Calculated properties

When B7NSb6 in R3, rhombohedral is calculated with DFT-PBEsol, the E_form is 0.39 eV/atom.

When H6HfMn in R-3m, rhombohedral is calculated with DFT-HSE06 (remark: without LO-TO splitting), the highest phonon wavenumber at q = 0 (without LO–TO splitting) is 2018 cm-1.

We ran DFT-PBEsol on MgHgZnSe3 in Pmm2 and found that its theoretical electronic band gap is 0.50 eV.

We ran DFT-HSE06 on H4LiNa3Te4 in P1, triclinic and found that its theoretical electronic band gap is 3.34 eV.

When MgZrIrMn in F-43m is calculated with MS2, the total magnetic moment per atom is 0.96 μB/atom.

When AlCaMgSi2 in I-4m2, tetragonal is calculated with MS1, the density of electronic states g(E) within roughly 0.2 eV on either side of the Fermi level is 0.363 states/eV per atom.

We ran DFT-PBEsol on C2LiLuO6 in R-3, rhombohedral and found that its E_form is -2.19 eV/atom.

When CePdSb in P63/mmc is calculated with DFT-HSE06, the E_form is -1.61 eV/atom.

When AgRuW2 in Cmmm, orthorhombic is calculated with DFT-PBEsol, the room-temperature resistivity is 15.9 μΩ-cm.

When Ba2HfO6Ta in P4/mmm, tetragonal is calculated with DFT-PBEsol, the room-temperature resistivity is 19.7 μΩ-cm.

We ran Hartree-Fock on ordered Sn0.1Ge0.3Si0.6 in Imm2, orthorhombic (-1.5% biaxial strain in the (100) plane) and found that its theoretical electronic band gap is 5.92 eV.

We ran DFT-r2SCAN on BiCd2InO6 in R3, rhombohedral (remark: without LO-TO splitting) and found that its highest phonon wavenumber at q = 0 (without LO–TO splitting) is 622 cm-1.